Computed values

rev-vdW-DF2 gives the band of the antisymmetric Si-O stretch of OH bonded to Si (one mode per cell) on amorphous SiO2 surface with 2.1 trimethylsiloxy and 2.1 OH groups per nm² (1.5 nm² supercell) (remark: one small patch, and a learned potential made the glass) a mean length of the stretching bonds of 1.613 Å.